Simulation summary

1. adsorbate-free Ru(0001), O atom (in CO; bonded to C) of reacted COS (split into CO (on Ru) and S (on Ru)), 0.99 nm⁻² coverage: r²SCAN+rVV10 (remark: other products may be lower) bonded O–C distance 1.15 angstrom, height relative to the topmost heavy atom of the surface before adsorption 3.1 angstrom
2. bare α-Al₂O₃ (0001) substrate, Cl atom (in Cl3Hf; bonded to Hf) of the adsorbed product of the step HfCl4 → HfCl3* + Cl*, 0.73 nm⁻² coverage: HSE06 ΔSCF on r²SCAN+rVV10 geometries (remark: its lab check passed, but had no case like this; the product may have lower forms) Cl 2p3/2 XPS binding energy referred to the vacuum level of the surface before adsorption and calibrated to a single measured peak 203.42 eV
3. zirconium carbide [Fm-3m], H in an interstitial position (Hᵢ), 1 bar H₂ atmosphere, in the absence of compound formation: RPBE on rescaled r²SCAN geometries (remark: not checked against measurements) log₁₀ solubility of H (H/host atomic ratio) at 100 °C -14.8, log₁₀ solubility of H (H/host atomic ratio) at 400 °C -9.6, log₁₀ solubility of H (H/host atomic ratio) at 800 °C -7.2
4. isolated H adatom on an unsupported MoSi₂N₄ monolayer: rev-vdW-DF2 (remark: such values missed their lab check) transition level ε(+1/-1) measured from the VBM 0.92 eV, transition level ε(+1/-1) measured down from the CBM 0.85 eV, absolute (+1/-1) transition level (vacuum level = 0) -4.66 eV
5. alpha-calcium fluoride, substitutional Zr on the Ca site (ZrCa): DFT-r2SCAN (remark: the spin is unsure) unpaired electron number in the q = +2 state 0.0, unpaired electron number in the q = +1 state 1, unpaired electron number in the q = 0 state 2, Zr local moment for q = +1 (PAW sphere) 0.76 μ_B, Zr local moment for q = 0 (PAW sphere) 1.38 μ_B
6. La₂CCl [R-3m], r2SCAN-optimized geometry: r²SCAN+SOC mean Fermi velocity v_F 5.38 ×10⁵ m/s
7. ZnGaInO4 [P2/m], substitutional Tc on the Ga site, no cation disorder, net spin moment per supercell 2 μB in charge state +2 and 3 μB in charge state +1: HISS mass-weighted lattice relaxation ΔQ between the +2 and +1 charge states 2.89 amu^½ Å, maximum atomic displacement between charge states +2 and +1 0.19 angstrom
8. tungsten carbide [P-6m2], free-standing 0.6 nm diameter [2-1-10] nanowire, wire stoichiometry W₄C₄, 8 atoms in the 1D unit cell: PBEsol on rescaled r²SCAN geometries (remark: not checked against measurements) per-atom excess energy E_exc vs. bulk (0 K) 1.816 eV/atom, surface excess energy based on nominal area at 0 K 4.24 J/m2